Relaxed structures from a DFT study of N on O's site near the interface of SiO2 on the polar faces of Al0.25Ga0.75N

They can include metastable forms and reference structures, such as a clean host or a free molecule. Learned potentials proposed many of the starting structures, and made any amorphous part.

A periodic cell (Al40Ga118H12N151O145Si66, net moment 1 μB), relaxed in HSE06:
532
Lattice="11.0371 11.4701 0 -11.9201 11.4701 0 0.8757 -0.6175 24.9292" pbc="T T T"
N -2.983 7.173 0.498
N -9.174 8.834 0.461
N 2.298 8.831 0.461
N -3.421 18.653 0.495
N 4.617 11.047 0.574
N -6.854 11.06 0.601
N -2.075 4.148 0.695
N 3.294 5.711 0.73
N 0.161 6.44 0.714
N -6.054 7.93 0.701
N 5.426 7.931 0.671
N -2.512 15.623 0.692
N 2.857 17.181 0.731
N -0.276 17.911 0.719
N -5.677 16.358 0.755
N 5.799 16.36 0.758
N -1.11 1.121 0.935
N 1.034 3.386 0.858
N -0.722 9.558 0.857
N -3.694 10.317 0.86
N 7.784 10.311 0.858
N -10.038 11.879 0.878
N 1.441 11.877 0.88
N -1.545 12.599 0.943
N -4.693 13.371 0.88
N 6.779 13.369 0.875
N 0.595 14.858 0.861
N -1.161 21.029 0.854
N -7.784 14.16 0.963
N 3.693 14.157 0.964
Ga -1.185 7.707 1.242
Ga -7.383 9.297 1.227
Ga 4.097 9.294 1.213
Ga -1.621 19.179 1.242
Ga -0.324 4.692 1.345
Ga -3.448 5.401 1.257
Ga 1.92 7.027 1.277
Ga -4.257 8.507 1.316
Ga 7.214 8.505 1.314
Al -10.422 10.06 1.289
Al 1.053 10.06 1.292
Ga 6.337 11.546 1.335
Ga -8.174 12.314 1.322
Ga 3.31 12.305 1.311
Ga -0.762 16.164 1.349
Ga -3.887 16.873 1.254
Ga 1.484 18.499 1.278
Ga 2.788 3.966 1.433
Al 5.022 6.171 1.376
Al 9.486 10.846 1.445
Al -1.99 10.851 1.446
Ga -5.126 11.552 1.361
Ga -2.905 13.86 1.414
Ga 8.568 13.854 1.411
Ga 2.349 15.437 1.434
Al 4.58 17.64 1.386
Al 0.59 1.647 1.462
Al 0.154 13.119 1.467
Ga -6.009 14.637 1.508
Ga 5.467 14.636 1.508
N -3.442 5.447 3.245
N -1.204 7.717 3.219
N -7.37 9.226 3.228
N 4.108 9.221 3.219
N 1.104 9.979 3.207
N -3.883 16.919 3.243
N -1.645 19.188 3.218
N 0.663 21.45 3.207
N 0.626 1.641 3.324
N -0.309 4.688 3.29
N 5.007 6.218 3.277
N 1.972 7.01 3.26
N -4.318 8.482 3.263
N 7.158 8.48 3.26
N -2.033 10.792 3.318
N 9.444 10.79 3.315
N -5.145 11.557 3.309
N 6.331 11.555 3.294
N -8.193 12.323 3.293
N 3.287 12.321 3.288
N 0.187 13.112 3.329
N -0.749 16.159 3.292
N 4.566 17.687 3.285
N 1.533 18.482 3.263
N 2.808 3.996 3.365
N -2.944 13.875 3.356
N 8.533 13.872 3.353
N -6.01 14.675 3.419
N 5.469 14.674 3.419
N 2.368 15.466 3.367
Ga 1.03 3.434 3.946
Ga -2.087 4.206 3.925
Al 3.263 5.748 3.909
Ga 0.165 6.479 3.878
Ga -2.965 7.219 3.897
Al -6.054 7.987 3.869
Al 5.423 7.986 3.867
Al 2.387 8.756 3.883
Ga -0.695 9.498 3.864
Ga -3.818 10.272 3.918
Ga 7.656 10.273 3.911
Ga -6.904 11.019 3.922
Ga 4.575 11.016 3.914
Ga -9.969 11.796 3.877
Ga 1.512 11.795 3.877
Ga -1.594 12.592 3.93
Ga 9.882 12.59 3.929
Ga -7.797 14.124 3.949
Ga 3.682 14.121 3.947
Ga 0.591 14.906 3.949
Ga -2.527 15.679 3.927
Al -5.599 16.446 3.92
Al 5.88 16.444 3.923
Al 2.822 17.218 3.913
Ga -0.275 17.95 3.878
Ga -3.406 18.691 3.895
Al 1.945 20.227 3.886
Ga -1.136 20.968 3.864
Ga -4.709 13.342 3.971
Ga 6.768 13.337 3.965
N 3.235 5.755 5.812
N -2.955 7.245 5.848
N -6.062 8.025 5.779
N 5.416 8.025 5.777
N 2.406 8.737 5.81
N -0.703 9.511 5.811
N -9.981 11.809 5.823
N 1.498 11.808 5.823
N -5.594 16.444 5.815
N 5.885 16.443 5.817
N 2.793 17.225 5.814
N -3.396 18.716 5.847
N 1.964 20.208 5.813
N -1.144 20.981 5.811
N 0.996 3.442 5.877
N -2.037 4.213 5.871
N 0.187 6.45 5.851
N -3.855 10.308 5.874
N 7.623 10.308 5.869
N -6.88 11.007 5.886
N 4.599 11.006 5.881
N -1.6 12.582 5.865
N 9.878 12.581 5.863
N -4.728 13.309 5.905
N 6.75 13.307 5.901
N -7.805 14.119 5.887
N 3.673 14.117 5.886
N 0.555 14.913 5.879
N -2.478 15.685 5.873
N -0.254 17.921 5.852
Al -0.295 4.695 6.45
Al 1.929 6.981 6.419
Al -7.335 9.253 6.448
Al 4.144 9.253 6.446
Ga 1.057 10.03 6.45
Ga -2.046 10.78 6.444
Ga 9.431 10.779 6.442
Al 1.488 18.451 6.421
Ga 0.616 1.621 6.467
Ga 2.781 3.958 6.452
Ga -3.398 5.463 6.514
Ga 5.012 6.247 6.498
Ga -1.175 7.742 6.456
Ga -4.303 8.506 6.494
Ga 7.175 8.507 6.492
Al -5.154 11.556 6.482
Al 6.324 11.555 6.479
Ga -8.221 12.31 6.476
Ga 3.259 12.309 6.474
Ga 0.176 13.091 6.467
Ga -2.937 13.867 6.454
Ga 8.54 13.866 6.452
Ga -6.023 14.658 6.485
Ga 5.456 14.656 6.484
Ga 2.34 15.428 6.453
Al -0.736 16.166 6.451
Ga -3.84 16.934 6.514
Ga 4.571 17.717 6.499
Ga -1.616 19.213 6.457
Ga 0.615 21.501 6.451
N -0.295 4.666 8.333
N 1.932 6.961 8.323
N -0.737 16.137 8.335
N 1.49 18.431 8.324
N 0.649 1.577 8.41
N 2.811 3.919 8.387
N -1.202 7.769 8.402
N -7.299 9.23 8.362
N 4.18 9.23 8.36
N 1.067 10.092 8.415
N -2.04 10.767 8.38
N 9.438 10.766 8.379
N -5.159 11.577 8.377
N 6.319 11.576 8.375
N -8.248 12.354 8.432
N 3.232 12.353 8.43
N 0.208 13.047 8.411
N -2.942 13.855 8.373
N 8.536 13.854 8.37
N -6.054 14.698 8.439
N 5.424 14.697 8.438
N 2.37 15.389 8.388
N -1.644 19.24 8.403
N 0.625 21.562 8.416
N -3.443 5.443 8.466
N 5.062 6.246 8.492
N -4.344 8.481 8.459
N 7.134 8.481 8.457
N -3.885 16.914 8.466
N 4.621 17.716 8.493
Ga 0.118 6.462 8.931
Ga 2.384 8.761 8.909
Al -7.803 14.147 8.935
Al 3.676 14.146 8.934
Ga -0.324 17.932 8.932
Ga 1.942 20.231 8.909
Ga 1.033 3.389 9.029
Ga -2.063 4.164 9.011
Ga 3.279 5.683 9.025
Ga -3.82 10.282 8.995
Ga 7.658 10.282 8.996
Ga -6.916 11.039 9.018
Ga 4.563 11.039 9.018
Al -9.966 11.838 9.035
Al 1.513 11.838 9.035
Ga -1.611 12.571 8.964
Ga 9.867 12.57 8.964
Ga -4.712 13.38 9.017
Ga 6.766 13.379 9.016
Ga 0.591 14.86 9.029
Ga -2.504 15.635 9.013
Ga 2.838 17.153 9.025
Ga -2.965 7.239 9.099
Al -6.055 8.007 9.146
Al 5.424 8.007 9.146
Ga -0.703 9.536 9.066
Al -5.599 16.421 9.133
Al 5.88 16.421 9.132
Ga -3.407 18.71 9.1
Ga -1.144 21.007 9.068
N 2.359 8.689 10.847
N -7.833 14.193 10.773
N 3.645 14.193 10.772
N 1.918 20.158 10.846
N -2.045 4.105 10.922
N 0.156 6.487 10.853
N -3.785 10.291 10.912
N 7.694 10.291 10.913
N -1.621 12.586 10.867
N 9.857 12.585 10.866
N -2.487 15.576 10.924
N -0.286 17.957 10.855
N 0.992 3.308 10.974
N 3.204 5.722 11.009
N -2.944 7.242 11.039
N -6.948 11.021 11.007
N 4.531 11.02 11.007
N -9.933 11.854 10.986
N 1.546 11.855 10.986
N -4.666 13.384 10.965
N 6.813 13.384 10.964
N 0.55 14.779 10.975
N 2.763 17.192 11.008
N -3.386 18.713 11.04
N -6.135 8.079 11.137
N 5.343 8.079 11.137
N -0.654 9.578 11.065
N -5.605 16.401 11.094
N 5.873 16.401 11.094
N -1.095 21.049 11.067
Al 1.876 6.952 11.162
Al 1.434 18.422 11.161
Al 0.546 1.538 11.543
Ga -0.281 4.672 11.513
Ga 1.171 10.048 11.546
Ga -2.047 10.832 11.531
Ga 9.432 10.832 11.532
Ga -5.126 11.583 11.511
Ga 6.352 11.583 11.512
Ga -8.125 12.463 11.47
Ga 3.355 12.463 11.471
Al 0.105 13.009 11.543
Al -2.898 13.838 11.54
Al 8.581 13.838 11.54
Ga -0.723 16.143 11.515
Ga 2.748 3.89 11.642
Ga -10.307 10.047 11.551
Ga -6.099 14.551 11.575
Ga 5.38 14.551 11.574
Ga 2.306 15.36 11.642
Ga -3.317 5.406 11.657
Ga -1.147 7.736 11.728
Ga -4.26 8.542 11.677
Ga 7.218 8.543 11.679
Al -7.537 9.333 11.652
Al 3.942 9.332 11.656
Ga -3.759 16.877 11.659
Ga -1.589 19.207 11.729
Ga 4.974 6.217 11.794
Ga 4.532 17.688 11.793
O -6.833 13.482 13.036
O 4.645 13.48 13.034
O -8.78 9.72 13.107
O 2.709 9.716 13.113
O 0.234 0.944 13.157
H 2.8 3.78 13.166
O -0.094 5.152 13.246
H -0.936 7.852 13.246
O -0.207 12.415 13.157
O -2.602 13.606 13.231
O 8.877 13.606 13.231
H 2.359 15.25 13.165
O -0.54 16.622 13.249
H -1.379 19.323 13.248
O -4.985 11.4 13.28
O 6.493 11.401 13.281
O -2.78 5.261 13.372
O -3.95 8.922 13.443
O 7.525 8.924 13.446
O -3.224 16.733 13.374
O 4.981 6.06 13.622
O 4.536 17.535 13.621
O -2.397 11.045 13.714
O 9.081 11.046 13.716
Si -1.62 12.554 13.938
Si 9.858 12.554 13.939
Si -3.979 10.413 14.027
Si 7.497 10.416 14.03
Si -1.392 5.241 14.181
Si -1.837 16.712 14.184
Si -6.704 13.755 14.646
Si 4.773 13.757 14.644
O 3.29 7.701 14.673
Si -8.468 9.281 14.691
Si 3.02 9.28 14.697
O 2.838 19.172 14.668
O -5.533 14.896 14.79
O 5.942 14.901 14.785
O -7.091 10.06 14.933
O 4.393 10.062 14.944
Si 4.152 6.356 14.97
Si 3.704 17.829 14.968
O -1.305 4.003 15.209
O 3.01 5.226 15.234
O -1.381 6.549 15.172
O -8.177 14.187 15.158
O 3.299 14.188 15.154
O -1.75 15.473 15.213
O 2.564 16.696 15.23
O -1.825 18.02 15.176
O -0.84 1.461 15.47
O -4.551 10.482 15.55
O -1.283 12.93 15.47
O 6.928 10.488 15.555
O -6.295 12.495 15.556
O 5.186 12.501 15.557
O 1.167 3.232 15.677
O 0.723 14.701 15.674
Si 2.697 3.751 15.822
O -9.599 9.554 15.817
O 1.891 9.552 15.826
Si 2.252 15.221 15.818
O -3.719 5.591 15.9
Si -6.092 10.928 15.857
Si 5.387 10.936 15.866
O -4.156 17.053 15.908
Si -0.398 2.951 15.996
Si -0.842 14.42 15.996
Si -4.786 15.54 16.083
Si 6.689 15.548 16.077
O -6.424 6.563 16.335
O 5.064 6.559 16.336
Si -2.523 6.666 16.29
Si -2.964 18.133 16.297
O -2.824 8.263 16.527
O 8.646 8.258 16.536
O -0.541 9.649 16.669
O -3.767 14.475 16.741
O 7.71 14.485 16.735
O -0.999 21.124 16.661
Si 0.988 9.396 17.179
O -5.973 15.73 17.173
O 5.502 15.735 17.167
Si 0.53 20.867 17.166
O 2.967 3.807 17.392
Si -1.992 9.386 17.363
Si 9.475 9.388 17.365
O -6.558 10.585 17.357
O 4.917 10.604 17.368
O 2.522 15.275 17.388
O -0.841 3.055 17.561
O -2.856 10.735 17.639
O 8.612 10.736 17.641
O -1.282 14.519 17.563
Si 5.604 5.758 17.674
O -2.008 6.177 17.745
Si 5.153 17.231 17.672
O -2.442 17.646 17.752
O 1.108 7.947 17.942
O 0.64 19.413 17.922
Si -2.393 2.968 18.068
Si -2.832 14.43 18.073
O -10.04 10.541 18.236
O 1.453 10.544 18.246
O -4.555 6.276 18.5
O 6.932 6.272 18.502
O 4.398 5.639 18.731
Si 2.685 16.088 18.749
O 3.946 17.108 18.728
Si 3.139 4.615 18.755
Si -3.043 5.775 18.924
O -1.595 8.907 18.861
Si -6.525 11.016 18.912
Si 4.951 11.027 18.927
O -3.022 13.054 18.872
O 8.457 13.061 18.866
Si -3.478 17.241 18.93
O -2.04 20.385 18.864
O 1.842 5.548 19.003
Si -3.429 11.507 18.966
Si 8.044 11.515 18.967
O 1.384 17.02 18.988
O -2.883 4.164 19.061
O -7.413 12.361 19.12
O -3.319 15.629 19.064
O -5 11.399 19.189
O 6.476 11.413 19.195
O 4.063 12.369 19.153
Si 1.402 7.073 19.304
Si 0.945 18.546 19.285
O 3.407 3.428 19.804
O -7.01 9.73 19.793
O 4.469 9.731 19.797
Si -10.22 11.097 19.761
Si 1.264 11.094 19.773
O 2.946 14.905 19.804
O 2.116 1.175 19.961
O 1.669 12.644 19.981
O 2.177 19.287 20.017
O 2.627 7.809 20.058
Si -8.322 13.322 20.076
Si 3.145 13.334 20.098
Si -1.51 9.837 20.194
Si 9.962 9.847 20.195
O -0.263 10.85 20.195
O 11.212 10.858 20.196
O -2.561 6.488 20.286
O 0.109 6.899 20.287
O -2.794 10.792 20.275
O 8.682 10.807 20.277
O -2.998 17.951 20.294
O -0.337 18.385 20.288
Si -8.192 9.108 20.719
Si 3.298 9.112 20.736
O -9.313 10.268 20.806
O 2.17 10.265 20.82
Si -1.288 7.124 21.061
Si -1.734 18.607 21.063
O -1.437 8.714 21.331
O -1.896 20.196 21.336
O -7.574 13.362 21.502
O 3.878 13.398 21.531
O -6.125 11.222 22.111
O 5.355 11.271 22.065
O -7.828 8.661 22.243
O 3.68 8.686 22.274
O -1.381 6.461 22.569
Si -6.676 12.636 22.605
Si 4.799 12.657 22.61
O -1.824 17.969 22.584
N 6.193 8.579 22.875
O 5.364 4.218 23.235
O 1.589 7.303 23.247
O -5.324 8.638 23.181
O 4.93 15.7 23.225
O 0.003 4.28 23.299
O -0.443 15.767 23.292
O 1.138 18.776 23.259
O -1.265 1.912 23.393
O -2.69 4.101 23.4
O 2.761 4.693 23.358
O -4.077 6.257 23.412
Ga 6.014 10.322 23.443
O -5.493 13.424 23.386
O -1.687 13.386 23.388
O 5.983 13.436 23.397
O -3.128 15.55 23.388
O 2.327 16.169 23.359
O -4.509 17.655 23.436
O 1.54 0.851 23.517
Ga -5.451 10.376 23.541
O 1.117 12.338 23.521
O 4.664 6.622 23.566
O -2.743 8.328 23.586
O 8.604 8.32 23.582
Si 2.716 8.376 23.574
O -1.135 10.34 23.649
O 10.317 10.318 23.638
O -3.708 10.905 23.594
O 7.743 10.901 23.605
O 4.232 18.097 23.567
Si 2.28 19.842 23.561
Ga 1.202 5.567 23.689
Si -2.52 6.743 23.688
O -9.452 9.854 23.689
O 2.014 9.854 23.692
O -7.798 12.132 23.741
O 3.695 12.114 23.746
Ga -4.894 15.199 23.731
Ga 6.582 15.202 23.736
Ga 0.767 17.039 23.694
Si -2.975 18.209 23.694
Si -1.263 3.456 23.808
Si 6.166 7.201 23.814
Si -1.697 14.928 23.803
Ga -0.205 0.567 23.885
Si 4.206 5.078 23.86
Si -5.325 7.237 23.856
Ga -0.627 12.053 23.892
Si 3.773 16.555 23.859
Si 8.843 9.845 24.023
Si -2.608 9.851 24.022
Si -9.198 11.407 24.049
Si 2.286 11.406 24.052
H 1.937 2.751 24.764
H 0.097 9.043 24.768
H -3.856 12.724 24.786
H 7.611 12.728 24.782
H 1.5 14.22 24.767
H -0.336 20.509 24.765
H -6.81 13.578 24.88
H 4.673 13.579 24.882
